DFT results

Task: estimate the HSE06+D4 result for cubic lithium sulphide (Li2S) (No. 224).
Answer: computed energy gap 3.92 eV

Q: What does LDA give for tetragonal tungsten trisulphide (WS3) (No. 130)?
A: The computed energy gap is 0.87 eV.

Task: estimate the PBE result for InGa2AlSb4 (R3m) (+2% biaxial strain in the (11-20) plane).
Answer: computed energy gap 0.00 eV

Q: What does LDA give for orthorhombic Ru2NiAl3 (No. 65) ((001) plane strained biaxially by +1.5%, remaining dimensions unchanged)?
A: The computed energy gap is 0.00 eV.